Computed values

crystal; space group; case; method; magnetization M [Bohr magnetons per atom]
RhIrFe₂Ti₄; P4/nmm; 2:2 superlattice; PBEsol+SOC; 0.17